Simulation summary

We ran rev-vdW-DF2 on adsorbed AlH3(N(CH3)3) on Rh(111) bearing 9.9 preadsorbed F per nm² (1.01 nm² surface supercell) (remark: an adsorbed state may be short-lived; it may split as it lands) and found that its net Bader charge on the adsorbate is 1.40 e, its work function change on adsorption is -3.07 eV and its highest harmonic wavenumber of the adsorbate is 3039 cm-1. When near-interface Cu_Ga in an a-Al2O3/a-InGaZnO4 stack (interface 2, depth 0.5 Å into a-InGaZnO4, 5 oxygen neighbors) is calculated with HISS (remark: one site in one model), the effective correlation energy U (charge -1) is 2.12 eV. We ran rev-vdW-DF2 on the reaction Ru(cyclo[CH2CHCHCHCHCH])* → Ru* + cyclo[CH2CHCHCHCHCH]* on Ru(0001) precovered with 3.9 CO per nm² (1.02 nm² surface supercell) (remark: DFT didn't follow the whole path) and found that its Ru-C distance in the transition state (breaking bond) is 2.19 Å, its magnitude of the transition state's imaginary frequency (rigid slab) is 52 cm-1, its net Bader charge on the adsorbate in the transition state is -0.24 e and its zero-point correction to the forward barrier is -0.11 eV. When interstitial O at the (111) twin boundary in MnP-type NiSi (most stable interstitial site, one solute atom per 1.14 nm²) is calculated with r2SCAN meta-GGA (remark: not checked against measurements), the segregation energy from its most stable form, which pushes one Ni off its site into an interstice, in bulk NiSi (negative if bound) is -1.97 eV. When O2Ti (space group I41/amd) (anatase structure, uniaxial tension along [001], all other stress components relaxed) is calculated with r2SCAN meta-GGA (remark: not checked against measurements; in r2SCAN an instability sets in before the peak), the engineering tensile strain at the peak stress is 22.5 %. When Ru at the Ga position in ordered Ga0.5Al0.5Sb (space group P-4m2) (alloy with an ordered atomic arrangement) is calculated with DD-RSH-CAM, the emission width at 300 K (hole capture at charge -1) is 0.22 eV. When Nb at the In position in ordered In0.5Al0.5P (space group P-4m2) is calculated with DD-RSH-CAM (remark: less sure for a partly filled d or f shell), the transition level above valence band (+1/0) is 0.91 eV, the transition level below conduction band (+1/0) is 1.47 eV, the transition level above valence band (0/-1) is 2.23 eV and the transition level below conduction band (0/-1) is 0.15 eV. We ran optB88-vdW//rev-vdW-DF2 on CH2OH adsorbed at Ir(111) with 2.5 nm⁻² of pre-adsorbed Me-amd (1.61 nm² cell, Me-amd: N,N'-dimethylacetamidinate) (remark: the same calculation in rev-vdW-DF2 missed its lab check on clean surfaces; the clean surface's cell may differ in width) and found that its change in adsorption energy from the clean surface (positive if weaker) is 0.12 eV. We ran r2SCAN meta-GGA on Ta migration by the vacancy mechanism in TiSi2 (space group Cmcm) (on Ti's site, paired with a vacancy of Ti, axes a < c < b) (remark: this method missed its lab check; an upper bound) and found that its activation energy of diffusion at a fixed vacancy concentration is 5.35 eV. When polar o-HfO2 with 6.25% of the cations replaced by La and 1.56% of the O sites left vacant as compensation (film constrained in plane to the (111) net of the polar phase, biaxially strained by -1%, own lowest-energy orientation, alloy modeled by one Hf30La2O63 SQS) is calculated with r2SCAN meta-GGA (remark: not checked against measurements), the shortest edge of the pseudocubic cell is 5.040 Å, the middle edge of the pseudocubic cell is 5.098 Å and the longest edge of the pseudocubic cell is 5.254 Å. When the aqueous cleavage of the Ge-Ge bond of Ge(OH)3-GeH3 (a cluster model of germanium) by OH⁻ with N(CH3)4⁺ (3 further explicit waters, etchant at 1 mol/L, its parts already together, associative path) is calculated with LC-ωPBE-D3(BJ)/SMD//B3LYP-D4 (remark: this method missed its lab check), the Gibbs energy of the reactant complex relative to the separated reactants (25 °C) is 10.7 kJ/mol, the Gibbs energy of the first transition state relative to the separated reactants (Ge-O forms, 25 °C) is 34.6 kJ/mol, the Gibbs energy of the first intermediate relative to the separated reactants (adduct, 25 °C) is 17.2 kJ/mol, the Gibbs energy of the second transition state relative to the separated reactants (Ge-Ge breaks, 25 °C) is 70.2 kJ/mol, the Gibbs energy of the second intermediate relative to the separated reactants (with the bond broken and a new group on the center, 25 °C) is 65.4 kJ/mol and the Gibbs energy of the third transition state relative to the separated reactants (H transfer, 25 °C) is 78.1 kJ/mol. When a H interstitial in α-quartz GeO2 (total magnetic moment 1 μB for q = 0 and 0 μB for q = -1) is calculated with r2SCAN meta-GGA (remark: one charge is never the lowest (negative U); this method missed its lab check), the transition level above valence band (0/-1) is 3.51 eV and the transition level below conduction band (0/-1) is 0.71 eV. When the reaction O-H* + WF6 → O-WF5* + HF (first ligand exchange) on chlorinated α-Al2O3(0001) bearing 5.1 nm⁻² terminal Cl and 5.1 nm⁻² bridging OH (1.37 nm² surface cell) is calculated with RPBE//r2SCAN+rVV10 (remark: not checked against measurements), the reaction energy (from the separated reactants to the separated products, at the best site found) is 3.40 eV. We ran r2SCAN+rVV10 on the band of the O-H stretch of weakly hydrogen-bonded OH bonded to Si (one mode per cell) at the reacting site after the step O-HfCl3* + glycol → O-HfCl2(OCH2CH2OH)* + HCl (earlier: HfCl4 binds at O-H and loses Cl as HCl) on (101)-oriented alpha-cristobalite SiO2 with 4.9 Q3 Si-OH surface sites per nm² (1.6 nm² supercell) (remark: such values missed their lab check in r2SCAN+rVV10; the product may have lower forms) and found that its harmonic wavenumber is 3746 cm-1 and its harmonic wavenumber with D in place of H is 2728 cm-1. We ran ωB97M-V/SMD//B3LYP-D4 on H3O⁺-mediated hydrolytic rupture of the Sn–N bond of the oxidized tin nitride surface model Sn(OH)3-NHSn(OH)3 in aqueous acid (3 extra explicit H2O, [etchant] = 1 M, hydrolysis pathway) (remark: this method missed its lab check; the change with temperature is unreliable; rough, as its top isn't a saddle; the metal has fewer neighbors than in many solids, so may react far more easily than its film; the metal may hold too few waters; ωB97M-V's barriers on metals are below measured ones; forms with a further bridge, which can be much lower, were left out) and found that its Gibbs energy barrier at 80 °C (largest rise from the reactants or any minimum reached first) is 68.0 kJ/mol, its log10 of the Eyring rate per bond in s⁻¹ (80 °C, 1 mol/L of etchant) is 2.8, its Gibbs energy barrier at 160 °C (largest rise from the reactants or any minimum reached first) is 69.8 kJ/mol and its log10 of the Eyring rate per bond in s⁻¹ (160 °C, 1 mol/L of etchant) is 4.5. When O-doped InSb (F-43m, 9.0×10²⁰ cm⁻³, 6.25% of Sb sites substituted) (periodic neutral dopants, pristine r2SCAN+rVV10 cell) is calculated with r2SCAN meta-GGA (remark: not checked against measurements), the mean linear lattice strain if the cell were freed is -1.257 %, the linear lattice strain per dopant density is -13.94 Å³ and the calculated change in the band gap from the dopants' lattice strain alone is 0.230 eV. When a single Mn adatom at an A step (with a square microfacet) of Cu(111) is calculated with RPBE, the energy at the step's foot relative to the terrace is -0.562 eV. We ran ωB97M-V//r2SCAN+rVV10 on the reaction GeCl4(g) + H* → GeCl3* + HCl(g) (exchange with a surface group; the two bonds swap partners) at a surface Ge atom on H/Ge(111) (surface cell area 1.25 nm²) (remark: not checked against measurements) and found that its reaction energy (from the separated reactants to the separated products) is -0.45 eV. When an O atom (neighbours Ga at 1.90 Å (which has 5 O), Ga at 1.90 Å (4 O), In at 2.09 Å (4 O); 4.33 Å from the defect) at an O vacancy holding one H (charge 0; as H on metal; the missing O was bonded to 1 In and 3 Zn; nearest metals Zn at 2.0 Å, Zn at 2.0 Å, In at 2.2 Å, Zn at 2.8 Å and In at 3.0 Å) in In-Ga-Zn oxide (amorphous, 3:1:1 metal atomic ratio) is calculated with r2SCAN meta-GGA (remark: not checked against measurements; a learned potential made the glass; it may ionize in a larger cell; this form is never the stable one in HSE06), the isotropic ¹⁷O hyperfine coupling is -71.4 MHz, the principal ¹⁷O hyperfine value (smallest in size) is -63.8 MHz, the principal ¹⁷O hyperfine value (middle in size) is -64.1 MHz and the principal ¹⁷O hyperfine value (largest in size) is -86.2 MHz. We ran RPBE+D4 on substitutional Mg at a Si site of the coincidence interface joining Si-terminated CoSi2(111) to two graphene layers (a single solute atom per 1.10 nm², 3:7 in-plane cell ratio, misoriented by 10.9°, graphene strained 0.1%/0.1%) (remark: not checked against measurements; an idealized interface, with no sites tried inside the graphene) and found that its segregation energy from a substitutional site in bulk CoSi2 (negative if bound) (most stable site) is -1.96 eV. When an O atom (bonded to 1 In and 2 Zn; 2.85 Å from the defect) at an O vacancy (charge 0; the missing O was bonded to 4 Zn; nearest metals Zn at 1.6 Å, Zn at 1.8 Å, Zn at 1.9 Å, Zn at 2.6 Å and Ga at 3.5 Å) in In-Ga-Zn oxide (amorphous, 1:3:6 metal atomic ratio) is calculated with r2SCAN meta-GGA (remark: not checked against measurements; a learned potential made the glass; with the core hole its sign may differ), the initial-state O 1s binding-energy shift (relative to its element's mean in the defect-free film) is -0.62 eV and the initial-state O 1s binding-energy shift (relative to the same atom without the defect) is 0.04 eV. When an In atom (neighbours O at 2.05, 2.10, 2.18, 2.25 and 2.30 Å; nearest metal Ga at 3.29 Å; 3.49 Å from the defect) at an O vacancy (charge +2; the missing O was bonded to 3 Ga; nearest metals Ga at 2.2 Å, Ga at 2.2 Å, Ga at 2.8 Å, Ga at 2.9 Å and Ga at 3.5 Å) in amorphous In-Ga-O with In:Ga = 1:1 is calculated with r2SCAN meta-GGA (remark: such values missed their lab check, which had only other elements; a learned potential made the glass), the quadrupole coupling C_Q of ¹¹⁵In is 152 MHz and the field-gradient asymmetry η is 0.40. When the reaction TaCp(CO)4* → Ta(cyclo[CCHCHCHCH])(CO)4* + H* on N-terminated ε-TaN(10-11) is calculated with r2SCAN+rVV10//rev-vdW-DF2 (remark: the same calculation in rev-vdW-DF2 missed its lab check; a lower path, on which other bonds change too, may exist), the activation barrier from the adsorbed reactant is 0.75 eV and the energy of the transition state relative to the gas-phase reactant is -3.64 eV. We ran LAK on r2SCAN geometries on an O atom (bonded to 3 Ga; 2.37 Å from the defect) at an O vacancy with one H 2.3 Å away (charge -1; as H on metal; the missing O was bonded to 2 Ga and 1 Zn; the metals nearest to the vacant site are Zn at 1.2 Å, Ga at 1.7 Å, Ga at 2.5 Å, Ga at 3.0 Å and Ga at 3.1 Å) in amorphous Ga-Zn-O with Ga:Zn = 2:1 (remark: such values missed their lab check; a learned potential made the glass; metals trap two of the electrons) and found that its quadrupole coupling C_Q of ¹⁷O is 5.72 MHz.